Q: What does HISS give for V_Si near the nitrided SiO$_2$/4H-SiC interface on the polar faces (3.2 Å into the 4H-SiC from interface 1, the Si face, (0001), of 4H-SiC against nitrided SiO2, at a site bonded to 4 C) (remark: one site in one model; shallow levels aren't counted; the defect moves or rebonds away from this site; its rebonding leaves an atom further out short of a bond; a broken-symmetry spin state)?
A: The stable charge with the Fermi level at the VBM of 4H-SiC is 2 e and the stable charge with the Fermi level at the CBM of 4H-SiC is -3 e.

Q: What does HISS give for a near-interface V_C at Al$_2$O$_3$/4H-SiC(0001) (Al$_2$O$_3$ on silicon-face (0001) 4H-SiC, site in the SiC 4.0 Å away from interface 1, with 4 nearest-neighbour Si) (remark: one site in one model; shallow levels aren't counted)?
A: The stable charge with the Fermi level at the VBM of 4H-SiC is 2 e and the stable charge with the Fermi level at the CBM of 4H-SiC is -2 e.